Simulation summary

crystal & symmetry & method & volume [Å³/atom] \\
\hline
GdTh2SbAs2 & P63/mmc & r²SCAN+rVV10 & 28.1 \\
NaCuMnS2 & Fdd2, orthorhombic & r2SCAN meta-GGA & 19.3 \\
tetracalcium aluminoferrite & Ima2, orthorhombic & r2SCAN meta-GGA & 11.6 \\
CaCu2O4 & P-1, triclinic & r2SCAN meta-GGA & 13.3 \\